Calculated properties

r2SCAN run on tetragonal Sr2RhPd4Sn3 (P-4m2) finished: worst-axis resistivity scaling figure of merit ρ_0 × λ = 23.5 ×10⁻¹⁶ Ω m²
r2SCAN run on YAuGa5 (P4/mmm) finished: worst-axis resistivity scaling figure of merit ρ_0 × λ = 21.0 ×10⁻¹⁶ Ω m²
r2SCAN run on monoclinic Ti2Nb3Mo2 (C2/m) finished: worst-axis resistivity scaling figure of merit ρ_0 × λ = 14.1 ×10⁻¹⁶ Ω m²
r2SCAN run on Ca2Pd3AgSn4 (P-4m2) finished: worst-axis resistivity scaling figure of merit ρ_0 × λ = 23.9 ×10⁻¹⁶ Ω m²
r2SCAN run on orthorhombic Nb4GaC2 (Cmcm) finished: worst-axis resistivity scaling figure of merit ρ_0 × λ = 29.2 ×10⁻¹⁶ Ω m²
r2SCAN run on rhombohedral CaMg2Zn2Ga2 (R-3m) finished: worst-axis resistivity scaling figure of merit ρ_0 × λ = 31.2 ×10⁻¹⁶ Ω m²
r2SCAN run on UCrB4 (Pbam) finished: worst-axis resistivity scaling figure of merit ρ_0 × λ = 27.4 ×10⁻¹⁶ Ω m²
r2SCAN run on hexagonal Y2Pt7Ga12 (P-6) finished: worst-axis resistivity scaling figure of merit ρ_0 × λ = 72.7 ×10⁻¹⁶ Ω m²
r2SCAN run on Ca2MgRh4P3 (P-4m2) finished: worst-axis resistivity scaling figure of merit ρ_0 × λ = 22.9 ×10⁻¹⁶ Ω m²
r2SCAN run on Mn4AsP3 (Pmm2) finished: worst-axis resistivity scaling figure of merit ρ_0 × λ = 34.2 ×10⁻¹⁶ Ω m²
r2SCAN run on hexagonal Hf4ZnC2Bi (P-6m2) finished: worst-axis resistivity scaling figure of merit ρ_0 × λ = 40.6 ×10⁻¹⁶ Ω m²
r2SCAN run on orthorhombic FeCo6Ni (Amm2) finished: worst-axis resistivity scaling figure of merit ρ_0 × λ = 9.75 ×10⁻¹⁶ Ω m², spin polarization of the current = 79 %
r2SCAN run on ZnIn3 (R-3m) finished: worst-axis resistivity scaling figure of merit ρ_0 × λ = 10.7 ×10⁻¹⁶ Ω m²
r2SCAN run on tetragonal LaYMg (I4mm) finished: worst-axis resistivity scaling figure of merit ρ_0 × λ = 35.2 ×10⁻¹⁶ Ω m², spin polarization of the current = 1 %
r2SCAN run on Sc4HfAg (P4/mmm) finished: worst-axis resistivity scaling figure of merit ρ_0 × λ = 68.1 ×10⁻¹⁶ Ω m²
r2SCAN run on monoclinic MgPtAl3 (P2_1/m) finished: worst-axis resistivity scaling figure of merit ρ_0 × λ = 17.0 ×10⁻¹⁶ Ω m²